PBEsol gives BaV3O8 (space group C2/m) a spin polarization near EF of 77.54 % and a maximum atom-resolved spin moment of 0.805 μB.

r2SCAN gives K3NiO2 (space group P42/mnm) (-3% biaxial strain in the (110) plane) a spin polarization near EF of -100 % and a maximum atom-resolved spin moment of 0.788 μB.

r2SCAN predicts that Y2V2O7 (space group Fd-3m) (at 6 GPa) has a spin polarization near EF of 99.90 % and a maximum atom-resolved spin moment of 1.007 μB.

PBEsol predicts that Ca2RhZnO6 (space group #12) (at 10 GPa) has a spin polarization near EF of -9.73 %.

SOGGA predicts that Nd2Co2Al (space group #71) (remark: doubtful) has a spin polarization near EF of 76.56 % and a maximum atom-resolved spin moment of 3.029 μB.

HSE12s predicts that AuCu3-type GdSn3 (remark: not the ground state; doubtful) has a spin polarization near EF of -5.03 %.

r2SCAN gives Cs2IrF6 (space group #225) (ε_biax = +3% in the (111) plane, all other strains zero) a spin polarization near EF of -100 %, a maximum atom-resolved spin moment of 0.721 μB, an energy difference ΔE with respect to the unstrained lattice of 2.457 meV/atom and a mean biaxial stress (tension positive) of 1.022 GPa.

r2SCAN-L predicts that TaNi7 (space group #225) (-1.5% [110] uniaxial strain) (remark: doubtful) has a spin polarization near EF of -51.08 % and a maximum atom-resolved spin moment of 0.786 μB.

PBEsol predicts that Ru2CoSn (space group #216) (at the lattice parameters of Fe2CoSn) (remark: doubtful) has a spin polarization near EF of -22.40 %.

PBEsol predicts that Mn3Se4 (space group #227) (remark: not the ground state) has a spin polarization near EF of -53.88 %, a Hill-averaged shear modulus GH of 22.33 GPa, a Hill Young's modulus EH of 59.79 GPa, a C11 of 91.12 GPa, a C12 of 47.11 GPa and a C44 of 22.55 GPa.

PBEsol gives Mn3Pt (space group #223) (ferromagnetic alignment) a spin polarization near EF of 7.02 % and a maximum atom-resolved spin moment of 0.533 μB. Experimentally, Mn3Pt (phase not stated) has an ordered moment of 3 μB (for Mn, 77 K, atomically ordered).

PBEsol predicts that In3Na2TiO6 (space group #12) (remark: doubtful) has a spin polarization near EF of -25.28 %.